RuCu5 (No. 12), neutral point defect V_{Cu} (next to 12 Cu), 30 atoms/cell by r2SCAN => DOS within ~0.4 eV of EF 0.515 states/eV per atom